| Formula | Space group | Functional | Result |
|---|---|---|---|
| MgCdSe2 | Cm | r2SCAN+rVV10 | Cd 4d orbital occupancy per atom 10; centroid of the occupied Cd 4d PDOS (E_VBM = 0) -7.53 eV; Se 4p orbital occupancy per atom 5.3; centroid of the occupied Se 4p PDOS (E_VBM = 0) -1.71 eV |
| Sc5HfAl2 | Pbam | r2SCAN | N(EF) with SOC 0.80 per eV per atom; SOC-corrected cohesive energy 4.39 eV atom⁻¹ |
| V5Zn2 | I4/mmm | r2SCAN | intraband plasma frequency 3.13 eV; rms Fermi velocity ⟨v_F²⟩^(1/2) 3.00 ×10⁵ m/s; ρ·λ 15.9 ×10⁻¹⁶ Ω m²; minimum plasma frequency 1.38 eV; maximum Drude plasma frequency 3.71 eV; resistivity × MFP along the best axis 11.4 ×10⁻¹⁶ Ω m² |
| Ac3NpN4 | Pmn21 | r2SCAN | average Bader volume of Ac 27.1 Å^3; average Bader volume of Np 24.6 Å^3; average Bader volume of N 20.1 Å^3 |
| AuAlSn | P4/nmm | r2SCAN | E_form -0.2 eV atom⁻¹ |
| Fe | P63/mmc | r2SCAN | ε2^inter(3 eV) 15; ε2^inter(5 eV) 5.1 |
| Rh3PdPt4 | I4/mmm | r2SCAN | saturation magnetic polarisation Js 0.40 T; spin polarisation at the Fermi level 17 % |
| Pd3GaSn | P21/m | r2SCAN | Fermi-level density of states 0.28 per eV per atom |
| BiGa2IrO8 | Cmmm | HSE06 | calculated minimum direct band gap 1.76 eV |
| Ba2SrCu2 | P4/mbm | r2SCAN | resistivity–mean free path product along the worst axis 43.1 ×10⁻¹⁶ Ω m² |
| LaIrAsF | P4/nmm | r2SCAN | lightness (L*) 73; a* 0.00; CIELAB b* (+ yellow, − blue) 0.00; C* value in CIELAB color space 0.00 |
| Y2Pd5Ag | I4/mmm | r2SCAN | volume 17 Å³/atom |
| ZrAuSb2 | Amm2 | r2SCAN | calculated electronic band gap 0.0 eV |
| Ba3ScZr2O9 | P-3m1 | r2SCAN | E_form -3.4 eV atom⁻¹ |
| Sr3Au4 | Immm | r2SCAN | abs. cross section per particle volume (small sphere in water, 400–700 nm) 25 μm²/μm³; abs. cross section per particle volume (small sphere in water, 700–1350 nm) 11 μm²/μm³ |
| Hf7As2P2 | Imm2 | r2SCAN | E_form -1.0 eV atom⁻¹ |
| Nb6MnIn | Pm-3 | r2SCAN | average Bader volume of Nb 17.8 Å^3; average Bader volume of Mn 16.4 Å^3; average Bader volume of In 20.8 Å^3 |
| Ta5Ru6Zn | Cmmm | r2SCAN | intraband plasma frequency 3.71 eV; rms Fermi velocity ⟨v_F²⟩^(1/2) 3.14 ×10⁵ m/s; ρ·λ 12.3 ×10⁻¹⁶ Ω m²; minimum plasma frequency 3.25 eV; maximum Drude plasma frequency 4.32 eV; resistivity × MFP along the best axis 8.86 ×10⁻¹⁶ Ω m² |
| Rb2SCl4 | I4/mmm | r2SCAN+rVV10 | splitting of the top two valence bands 0.75 eV |
| AuSc6Se5 | C2/m | r2SCAN | nearest-neighbour bond length d(Au–Sc) 2.69 Å; nearest-neighbour bond length d(Sc–Se) 2.74 Å |
| NbMo7 | P4/mmm | r2SCAN | average Bader volume of Nb 14.2 Å^3; average Bader volume of Mo 16.1 Å^3 |
| Rb2PoCl6 | Fm-3m | r2SCAN+rVV10 | calculated electronic band gap 3.4 eV |
| CsPaP2 | R-3m | r2SCAN+rVV10 | volume 31 Å³/atom |
| ordered Cs1.5Na0.5BeCl4 | P-3m1 | r2SCAN+rVV10 | Cs 5p orbital occupancy per atom 6.0; centroid of the occupied Cs 5p PDOS (E_VBM = 0) -5.93 eV; Cl 3p orbital occupancy per atom 5.6; centroid of the occupied Cl 3p PDOS (E_VBM = 0) -1.30 eV |
| Na2ScPuS4 | P2/m | r2SCAN | calculated minimum direct band gap 0.93 eV; calculated E_gap with SO coupling 0.73 eV |
| Ba3Y2O6 | Pbam | r2SCAN | nearest-neighbour bond length d(Y–O) 2.11 Å; nearest-neighbour bond length d(Ba–O) 2.57 Å |
| CeFeSi | P4/nmm | r2SCAN | abs. cross section per particle volume (small sphere in water, 400–700 nm) 17 μm²/μm³; abs. cross section per particle volume (small sphere in water, 700–1350 nm) 5.7 μm²/μm³ |
| Sc3Zr5 | Pmm2 | r2SCAN | logarithmic derivative of the magnetic moment with respect to volume 0.02; bulk modulus under hydrostatic loading 78.1 GPa |
| NaSr2AcO4 | P2/m | r2SCAN | E_form -2.8 eV atom⁻¹ |
| Zn2Si2AsP3 | C2 | r2SCAN shifted to the HSE06 gap | calculated excess of the optical onset over the energy gap 0.94 eV; direct absorption onset at α = 10 μm⁻¹ 3.29 eV; optical absorption coefficient for vertical transitions at a wavelength of 589 nm 0.0082 per μm; ideal solar conversion efficiency of a 0.5 micron thick PV cell without phonon-assisted absorption 4.6 % |
| CaMgB2O5 | P21/c | r2SCAN | 11 component of the elastic stiffness tensor in Voigt notation 259 GPa; 12 component of the elastic stiffness tensor in Voigt notation 61.1 GPa; 13 component of the elastic stiffness tensor in Voigt notation 101 GPa; 22 component of the elastic stiffness tensor in Voigt notation 176 GPa; 23 component of the elastic stiffness tensor in Voigt notation 47.1 GPa; 33 component of the elastic stiffness tensor in Voigt notation 190 GPa |
| NH4LiPO3F | P21/c | r2SCAN+rVV10 | E_hull 0.0 meV/atom; cohesive energy 4.29 eV atom⁻¹; crystallographic density Dx 2.15 g/cm^3 |